Calculations on As2 Cd2 O7 (P-1) with DFT-r2SCAN yield a formation energy from the elements of -1.44 eV atom⁻¹.
Calculations on Sn1 W3 (Pm-3n) with DFT-r2SCAN yield a formation energy from the elements of 0.39 eV atom⁻¹.
Calculations on B2 Ir1 (Pmmn) with WC (remark: doubtful: it includes the strain energy of another functional's geometry) yield a formation energy from the elements of -0.11 eV atom⁻¹.
With MACE-MPA-0 (machine-learned potential), we obtain for Cs3 Cu1 Ge4 (Pmmn) a formation energy from the elements of -0.20 eV atom⁻¹.
Calculations on Ag1 B2 F8 Pd1 (P-3m1) with DFT-PBEsol yield a formation energy from the elements of -2.06 eV atom⁻¹.
With DFT-PBEsol, we obtain for FeCuO3 (R-3) a formation energy from the elements of -1.03 eV atom⁻¹.
With DFT-r2SCAN, we obtain for C3 Nb1 Ta1 W1 (P3m1) a formation energy from the elements of -0.40 eV atom⁻¹.
Calculations on Ca4 Mg1 O6 Sr1 (C2/m) with PBEsol+D3 (remark: doubtful: it includes the strain energy of another functional's geometry) yield a formation energy from the elements of -3.09 eV atom⁻¹.
Calculations on Ag1 Cr2 Ni1 (P4/mmm) with DFT (LDA) yield a formation energy from the elements of 0.44 eV atom⁻¹.
Calculations on a sheet of Pb4Se3Te with DFT-PBEsol yield a formation energy from the elements of -0.37 eV atom⁻¹.
With DFT-HSE06, we obtain for As5 Cu4 Y2 (I4/mmm) a formation energy from the elements of -0.70 eV atom⁻¹.
With PET-OMat-S (machine-learned potential), we obtain for Ag2 Cu3 Fe1 Sn6 (P3m1) a formation energy from the elements of 0.04 eV atom⁻¹.